First-principles data

reaction cyclo[CH(CH(CH3)2)CH2CH2CH(CH3)CH2CH2]* → cyclo[C(CH(CH3)2)CH2CH2CH(CH3)CH2CH2]* + H* on Ru(10-15) by harmonic transition-state theory on r2SCAN+rVV10//rev-vdW-DF2 (remark: the same calculation in rev-vdW-DF2 missed its lab check on barriers) => log10 of the rate constant of the forward reaction in s⁻¹ at 200 °C 6.7, log10 of the rate constant of the forward reaction in s⁻¹ at 300 °C 7.7, log10 of the rate constant of the forward reaction in s⁻¹ at 400 °C 8.5, common logarithm of the rate constant of the back reaction in s⁻¹ per site, at 300 °C and unit coverages 4.5, log10 of the reactive sticking probability at 300 °C 0.0
one added water molecule (whole or as two hydroxyls) in amorphous InGaZnO4 of low density (4.75 g/cm³), at a site beside a void where it rests at charge 0 as two hydroxyls, with O bonded to Ga at 1.84 Å, In at 2.45 Å, and O bonded to Zn at 1.92 Å, In at 2.25 Å by HISS (remark: a learned potential made the glass; not checked against measurements, and a related check on crystals missed; one site in one model) => energy change on splitting the molecule into two hydroxyl groups -0.43 eV
C-substituted InP (F-43m, 3.12% C occupancy on the P site, 6.1×10²⁰ cm⁻³), ordered neutral dopants, r2SCAN+rVV10 lattice parameters of the pristine host, spin-orbit coupling neglected by HSE06 on r2SCAN geometries (remark: not checked against measurements) => E_VBM − E_F of the pure host at equal hole concentration with a homogeneous compensating background charge 0.185 eV
MoO2Cl2 on fluorinated bixbyite Y2O3(111) (3.1 bridging F/nm²), adsorbed without dissociation, 0.52/nm² by r2SCAN+rVV10 (remark: at best metastable, as a reacted form is lower in r2SCAN+rVV10) => shortest interfacial Cl-Y bond, adsorbate Cl to substrate Y 2.82 Å, shortest interfacial O-Y bond, adsorbate O to substrate Y 2.39 Å, shortest interfacial Mo-O bond, adsorbate Mo to substrate O 1.91 Å, largest adsorption-induced change in Mo-Cl bond length 0.197 Å, largest adsorption-induced change in Mo-O bond length 0.049 Å
gas-phase dissociation W(SiMe3)F5⁻ → W(SiMe3)F4⁻ + F by ωB97M-V//ωB97X-D3(BJ) (remark: not checked against measurements) => 0 K dissociation energy 4.71 eV
SiO2/Si0.75Ge0.25(001) strained to Si, Si dangling bond (backed by two Si and one Ge, a centre of the Pb family) near the interface, 0.9 Å into the Si0.75Ge0.25 from interface 1, total charge 0, reaction: Si-Cl + H2O → Si-OH + HCl by r2SCAN (remark: one path at one site in one model; only H's modes are counted, with one too many at the saddle; not checked against measurements) => vibrational zero-point term in the forward activation barrier for ¹H -0.032 eV, zero-point energy correction to the forward activation energy, with deuterium -0.023 eV, ZPE(transition state) − ZPE(final state) for hydrogen 0.082 eV, ZPE(transition state) − ZPE(final state) for deuterium 0.058 eV, ZPE correction to the reaction energy (H) -0.114 eV, ΔE_ZPE (reaction, D) -0.081 eV
Cu2O(100) with 5.6 bridging OH per 100 Å² (model for the native oxide on copper), reaction Hf(NMe2)4 → Hf(NMe2)3* + NMe2* (Hf(NMe2)4 = tetrakis(dimethylamido)hafnium) at a full inhibitor layer of aniline (bound by aniline + OH* → C6H6N* + H2O; 4.2 per nm²), 1.43 nm² slab cell, gas phase at 10 Pa by transition-state theory on rev-vdW-DF2//r2SCAN+rVV10 (remark: not checked against measurements; from a constrained structure, not a true saddle; with estimated vibrations) => log10 of the forward rate constant from the adsorbed state (s⁻¹) at 250 °C -43.6
KNbO3(001) thin-film capacitor (polar tetragonal P4mm phase) with Ru-terminated RuAl(001) electrodes at zero bias (short circuit), t_FE = 17 cation layers, NbO2-terminated, RuAl (CsCl type) strained to the FE lattice, sharp interfaces, single domain by PBEsol on r2SCAN+rVV10 geometries (remark: not checked against measurements; the electrode is strained by up to 5.8%; sensitive to the k-mesh; carriers spilled into the film in r2SCAN+rVV10, so barriers and fields reflect a pinned band edge, not the interface) => through-thickness electric field in the film (positive along P, negative against it) -2.3 MV/cm